{"compound": "Ni3RhH4", "space_group": "Pm-3m", "method": "r²SCAN", "minimum optical vibrational frequency [1/cm]": 100, "frequency of the highest optical mode at q = 0 neglecting LO–TO splitting [1/cm]": 769, "local-mode frequency of hydrogen with the rest of the lattice clamped [1/cm]": 554}
{"compound": "ThOs(CN)6", "space_group": "P312", "method": "r²SCAN+rVV10", "minimum optical vibrational frequency [1/cm]": 45, "highest zone-centre vibrational frequency including the LO shift [1/cm]": 2184, "total hyperbolic bandwidth [1/cm]": 129, "lowest polar phonon frequency [1/cm]": 45}
{"compound": "SrS5O16", "space_group": "P1", "method": "r²SCAN+rVV10", "minimum optical vibrational frequency [1/cm]": 38, "highest zone-centre vibrational frequency including the LO shift [1/cm]": 1514, "total hyperbolic bandwidth [1/cm]": 516, "lowest polar phonon frequency [1/cm]": 41}
{"compound": "Mg2Os(CN)6", "space_group": "P-31m", "method": "r²SCAN+rVV10", "minimum optical vibrational frequency [1/cm]": 130, "highest zone-centre vibrational frequency including the LO shift [1/cm]": 2191, "total hyperbolic bandwidth [1/cm]": 129, "lowest polar phonon frequency [1/cm]": 130}
{"compound": "cubic perovskite cesium calcium chloride", "space_group": "Pm-3m", "method": "r²SCAN+rVV10", "minimum optical vibrational frequency [1/cm]": 55, "highest vibrational frequency [1/cm]": 330}
{"compound": "KCu4Te5", "space_group": "Immm", "method": "r²SCAN", "minimum optical vibrational frequency [1/cm]": -9, "frequency of the highest optical mode at q = 0 neglecting LO–TO splitting [1/cm]": 191}
{"compound": "Hf3Cl10", "space_group": "P-1", "method": "r²SCAN+rVV10", "minimum optical vibrational frequency [1/cm]": 50, "highest zone-centre vibrational frequency including the LO shift [1/cm]": 371}
{"compound": "Ti2CuH3", "space_group": "P4/nmm", "method": "r²SCAN", "minimum optical vibrational frequency [1/cm]": 100, "frequency of the highest optical mode at q = 0 neglecting LO–TO splitting [1/cm]": 1387, "in-phase vibration frequency of H and its periodic replicas [1/cm]": 1250}
{"compound": "ScAlSe3", "space_group": "C2/m", "method": "r²SCAN+rVV10", "minimum optical vibrational frequency [1/cm]": 40, "highest zone-centre vibrational frequency including the LO shift [1/cm]": 446, "total hyperbolic bandwidth [1/cm]": 175, "lowest polar phonon frequency [1/cm]": 92}
{"compound": "Cs2RbBiCl6", "space_group": "R-3", "method": "r²SCAN+rVV10", "minimum optical vibrational frequency [1/cm]": 30, "highest vibrational frequency [1/cm]": 266}
{"compound": "sodium azide", "space_group": "R-3m", "method": "r²SCAN+rVV10", "minimum optical vibrational frequency [1/cm]": 126, "highest zone-centre vibrational frequency including the LO shift [1/cm]": 2277, "in-phase vibration frequency of Na and its periodic replicas [1/cm]": 195}
{"compound": "NbCO4", "space_group": "Cmmm", "method": "r²SCAN+D4", "minimum optical vibrational frequency [1/cm]": -89, "highest zone-centre vibrational frequency including the LO shift [1/cm]": 1798}
{"compound": "KTiIO6", "space_group": "P312", "method": "r²SCAN+rVV10", "minimum optical vibrational frequency [1/cm]": 97, "highest zone-centre vibrational frequency including the LO shift [1/cm]": 747, "total hyperbolic bandwidth [1/cm]": 320}
{"compound": "K2TeSe3", "space_group": "Pnma", "method": "r²SCAN+rVV10", "minimum optical vibrational frequency [1/cm]": -32, "highest zone-centre vibrational frequency including the LO shift [1/cm]": 255}
{"compound": "AlTaO4", "space_group": "C2/m", "method": "r²SCAN+rVV10", "minimum optical vibrational frequency [1/cm]": 97, "highest zone-centre vibrational frequency including the LO shift [1/cm]": 1060, "total hyperbolic bandwidth [1/cm]": 597, "lowest polar phonon frequency [1/cm]": 207}
{"compound": "K3CuI4", "space_group": "I-43m", "method": "r²SCAN+rVV10", "minimum optical vibrational frequency [1/cm]": 57, "highest zone-centre vibrational frequency including the LO shift [1/cm]": 155, "in-phase vibration frequency of Cu and its periodic replicas [1/cm]": 92}
{"compound": "hafnium disulfide", "space_group": "I41/amd", "method": "r²SCAN+rVV10", "minimum optical vibrational frequency [1/cm]": 53, "highest zone-centre vibrational frequency including the LO shift [1/cm]": 406}
{"compound": "SnICl", "space_group": "Pnma", "method": "r²SCAN+rVV10", "minimum optical vibrational frequency [1/cm]": 21, "highest zone-centre vibrational frequency including the LO shift [1/cm]": 248}
{"compound": "ZrOF2·3H2O", "space_group": "Cmcm", "method": "r²SCAN+rVV10", "minimum optical vibrational frequency [1/cm]": 68, "highest zone-centre vibrational frequency including the LO shift [1/cm]": 3724}
{"compound": "AgNbCl6", "space_group": "R-3", "method": "r²SCAN+rVV10", "minimum optical vibrational frequency [1/cm]": 53, "highest zone-centre vibrational frequency including the LO shift [1/cm]": 382}
{"compound": "NaAlSiSe4", "space_group": "I222", "method": "r²SCAN+rVV10", "minimum optical vibrational frequency [1/cm]": 40, "highest zone-centre vibrational frequency including the LO shift [1/cm]": 469, "in-phase vibration frequency of Na and its periodic replicas [1/cm]": 100}
{"compound": "brannerite-type cadmium metavanadate", "space_group": "C2/m", "method": "r²SCAN+rVV10", "minimum optical vibrational frequency [1/cm]": 115, "highest zone-centre vibrational frequency including the LO shift [1/cm]": 964, "total hyperbolic bandwidth [1/cm]": 647}
{"compound": "Ra2SrCl6", "space_group": "P-62m", "method": "r²SCAN+rVV10", "minimum optical vibrational frequency [1/cm]": 49, "highest vibrational frequency [1/cm]": 230}
{"compound": "LiBePdBr5", "space_group": "Pm", "method": "r²SCAN+rVV10", "minimum optical vibrational frequency [1/cm]": 28, "highest zone-centre vibrational frequency including the LO shift [1/cm]": 567, "total hyperbolic bandwidth [1/cm]": 167, "lowest polar phonon frequency [1/cm]": 48}